DFT results

- F_O in amorphous In-Ga oxide (In:Ga = 1:5), on a threefold O site with Ga neighbors at 1.87, 1.91 and 1.92 Å in the pristine host, Fermi energy at the conduction band edge, with respect to ½F₂ and ½O₂: HSE06 (remark: a learned potential made the glass; not checked against measurements; one site in one model; includes a lasting rearrangement of the glass) E_form, charge state +1 -0.49 eV, E_form, charge state -1 1.00 eV
- CH₃CHCH_ads on ruthenium (0001): rev-vdW-DF2 (remark: this method missed its lab check) formation energy ΔEf with respect to gaseous CH₄ and H₂ 1.63 eV
- amorphous indium gallium zinc oxide (In:Ga:Zn = 1:4:1 in atomic ratio) with interstitial oxygen, at a site where it rests at charge 0 as a peroxide ion, with O bonded to Ga at 1.85 Å, and O bonded to Ga at 1.87 Å, Ga at 2.26 Å, Fermi level at the conduction band minimum, against ½O2: r2SCAN (remark: a learned potential made the glass; not checked against measurements, and a related check on crystals missed; one site in one model) E_form, charge state 0 0.72 eV
- RuH(PF₃)₃ adsorption on Ru/Si-terminated CsCl-type RuSi(110): r²SCAN+rVV10//rev-vdW-DF2 (remark: the same calculation in rev-vdW-DF2 missed its lab check) formation energy w.r.t. Ru(s) + HF(g) + PH₃(g) + H₂(g) -8.99 eV
- BN on Al-terminated Al₃Ti(110): r²SCAN+rVV10//rev-vdW-DF2 (remark: the same calculation in rev-vdW-DF2 missed its lab check) formation energy relative to BH₃(g), NH₃(g) and H₂(g) -0.89 eV
- Zr(CH3NCH2)(N(CH3)2)3 adsorbed on Si-terminated ZrSi2(021) (axes c < a < b): optB88-vdW//rev-vdW-DF2 (remark: the same calculation in rev-vdW-DF2 missed its lab check) formation energy w.r.t. Zr(s) + CH₄(g) + NH₃(g) + H₂(g) 2.99 eV
- adsorbed Ti(HCl)(NH)Cl on N/Ti-terminated TiN(100): RPBE//rev-vdW-DF2 (remark: the same calculation in rev-vdW-DF2 missed its lab check) formation energy w.r.t. Ti(s) + HCl(g) + NH₃(g) + H₂(g) -1.59 eV
- F on O's site in amorphous InGaZnO4 of low density (4.75 g/cm³), at an O site originally bonded to Ga at 1.82 Å, In at 2.15 Å, In at 2.16 Å, Fermi level at the conduction band minimum, against ½F2 and ½O2: DD-PBE0 (remark: a learned potential made the glass; not checked against measurements; one site in one model; includes a lasting rearrangement of the glass) E_form, charge state -1 -0.86 eV
- Cl_O in amorphous In-Ga oxide (In:Ga = 1:1), O site, original bond lengths 1.83 Å (Ga), 2.11 Å (In), 2.16 Å (In), Fermi energy at the CBM, relative to ½Cl₂ and ½O₂: DD-PBE0 (remark: a learned potential made the glass; not checked against measurements; one site in one model) E_form, charge state +1 2.37 eV, E_form, charge state -1 3.44 eV
- CH2CNHC adsorbed on Rh(111): rev-vdW-DF2 (remark: this method missed its lab check) formation energy relative to CH₄(g), NH₃(g) and H₂(g) 3.72 eV
- CHCCHCHC_ads on iridium (111): optB88-vdW//rev-vdW-DF2 (remark: the same calculation in rev-vdW-DF2 missed its lab check) formation energy ΔEf with respect to gaseous CH₄ and H₂ 4.75 eV
- Mo(NH₃)Cl₅* on the Mo/N-terminated β-Mo₂N(001) surface: rev-vdW-DF2 (remark: this method missed its lab check; some starts fell apart, so it may be short-lived) formation energy w.r.t. Mo(s) + HCl(g) + NH₃(g) + H₂(g) -6.69 eV
- single O₂ molecule in an interstitial position in amorphous 5:1 In-Zn oxide, void-adjacent site, q = 0 geometry: triplet O₂, no metal bond on one O, d(O–In) = 2.46 Å for the other, EF = E_CBM, referenced to gas-phase O₂: HSE06 (relaxed in HSE06) (remark: a learned potential made the glass; not checked against measurements, and a related check on crystals missed; without dispersion; one site in one model) E_form, charge state 0 0.97 eV, E_form, charge state -1 0.42 eV, E_form, charge state -2 0.40 eV
- SiHF₂_ads on tungsten (110): optB88-vdW//rev-vdW-DF2 (remark: the same calculation in rev-vdW-DF2 missed its lab check) formation energy relative to HF(g), SiH₄(g) and H₂(g) -4.17 eV
- amorphous indium gallium zinc oxide (In:Ga:Zn = 2:3:1 in atomic ratio) with interstitial fluorine, fluoride site at q = -1, F–In bond lengths 2.09 and 2.23 Å, Fermi level at the CBM, referenced to ½F₂: HSE06 (relaxed in HSE06) (remark: a learned potential made the glass; not checked against measurements; one site in one model) E_form, charge state -1 -3.50 eV
- CH₃CHCHC on Si-terminated CoSi₂(111): rev-vdW-DF2 (remark: this method missed its lab check) formation energy ΔEf with respect to gaseous CH₄ and H₂ 4.15 eV
- ScCp2 adsorbed on Al/Sc-terminated Al3Sc(111): optB88-vdW//rev-vdW-DF2 (remark: the same calculation in rev-vdW-DF2 missed its lab check) formation energy, ΔE_form, using solid Sc, CH₄ gas and H₂ gas as references 7.88 eV
- COOH_ads on molybdenum (110): rev-vdW-DF2 (remark: this method missed its lab check) formation energy relative to H₂O(g), CH₄(g) and H₂(g) 0.56 eV
- CN on Al-terminated Al₃Ta(110): RPBE//rev-vdW-DF2 (remark: the same calculation in rev-vdW-DF2 missed its lab check) formation energy relative to CH₄(g), NH₃(g) and H₂(g) 2.85 eV
- O interstitial in amorphous In-Zn-O (In:Zn = 1:3), at a site where it rests at charge 0 as a peroxide ion, with O bonded to Zn at 2.00 Å, Zn at 2.08 Å, Zn at 2.22 Å, and O bonded to Zn at 2.04 Å, In at 2.13 Å, Zn at 2.13 Å, Fermi level at the conduction band minimum, against ½O2: HSE06 (relaxed in HSE06) (remark: a learned potential made the glass; not checked against measurements, and a related check on crystals missed; one site in one model; a lower form of another sort isn't counted) E_form, charge state -1 0.65 eV
- CNH adsorbed on Si/Ti-terminated Ti5Si3(0001): optB88-vdW//rev-vdW-DF2 (remark: the same calculation in rev-vdW-DF2 missed its lab check; the program warned about an electronic state) formation energy relative to CH₄(g), NH₃(g) and H₂(g) 0.15 eV
- adsorbed CHOH on the Si termination of C49-TiSi₂(021) (indexed with a < c < b): optB88-vdW//rev-vdW-DF2 (remark: the same calculation in rev-vdW-DF2 missed its lab check) formation energy relative to CH₄(g), H₂O(g) and H₂(g) 1.46 eV
- SiN adsorbed on Si-terminated PtSi(011) (axes b < a < c): rev-vdW-DF2 (remark: this method missed its lab check) formation energy relative to NH₃(g), SiH₄(g) and H₂(g) 0.49 eV
- nitrogen-on-oxygen substitutional defect in amorphous indium-gallium-zinc oxide (In:Ga:Zn molar ratio of 3:1:1), on a threefold O site with In neighbors at 2.03, 2.06 and 2.09 Å in the pristine host, Fermi energy at the conduction band edge, with respect to ½N₂ and ½O₂: r2SCAN (remark: a learned potential made the glass; not checked against measurements, and a related check on crystals missed; a single hole may be bound too weakly; one site in one model) E_form, charge state 0 4.74 eV
- V_O near the SiO₂/Si₀.₇₅Ge₀.₂₅(001) interface, Si₀.₇₅Ge₀.₂₅ strained to Si, in a-SiO₂, 0.7 Å from interface 2, site bonded to 2 Si, EF at the Si₀.₇₅Ge₀.₂₅ VBM, referenced to molecular O₂: HSE06 (remark: one site in one model; not checked against measurements) E_form(q = +2) 7.57 eV, E_form(q = +1) 7.33 eV, E_form(q = 0) 5.58 eV
- O interstitial in amorphous In-Zn-O (In:Zn = 1:1), at a site where it rests at charge 0 as a peroxide ion, with O bonded to Zn at 1.98 Å, Zn at 2.10 Å, In at 2.62 Å, and O bonded to Zn at 2.03 Å, In at 2.11 Å, Fermi level at the conduction band minimum, against ½O2: DD-PBE0 (remark: a learned potential made the glass; not checked against measurements, and a related check on crystals missed; one site in one model) E_form, charge state 0 0.92 eV, E_form, charge state -2 -0.64 eV
- AlNi [Pm3̄m], neutral nickel vacancy defect (Vac_Ni): RPBE on r²SCAN geometries (remark: not checked against measurements) formation energy relative to bulk Ni 1.04 eV
- adsorbed CH₂NC on Al/Co-terminated CoAl(110): optB88-vdW//rev-vdW-DF2 (remark: the same calculation in rev-vdW-DF2 missed its lab check) formation energy relative to CH₄(g), NH₃(g) and H₂(g) 2.81 eV
- N vacancy close to the interface between SiO₂ and the underlying Si₃N₄, 1.8 Å from interface 1 on the amorphous Si₃N₄ side, bonded to 3 Si atoms, EF at the valence-band top of amorphous Si₃N₄, relative to molecular N₂: r2SCAN (remark: one site in one model; not checked against measurements) E_form(q = -1) 6.22 eV
- SiHCl₂_ads on nickel (111): RPBE//rev-vdW-DF2 (remark: the same calculation in rev-vdW-DF2 missed its lab check; some starts fell apart, so it may be short-lived) formation energy relative to HCl(g), SiH₄(g) and H₂(g) -1.73 eV
- cyclo[CCHCHCHCH] adsorbed on Ni/Si-terminated NiSi(010) (axes b < a < c): optB88-vdW//rev-vdW-DF2 (remark: the same calculation in rev-vdW-DF2 missed its lab check) formation energy ΔEf with respect to gaseous CH₄ and H₂ 4.95 eV
- SiH₃ on Si-terminated tetragonal MoSi₂(112) at an initial Si adatom coverage of 16.9 × 10¹⁴ cm⁻², simulation cell of 1.24 nm² in the surface plane: RPBE//rev-vdW-DF2 (remark: the same calculation in rev-vdW-DF2 missed its lab check on clean surfaces; the surface itself rearranges; the layer rearranges into a lower form than its reference; the layer has a lower arrangement that the search missed) formation energy ΔEf with respect to gaseous SiH₄ and H₂ -0.67 eV, adsorption energy relative to that on the clean surface (positive = destabilized) -0.16 eV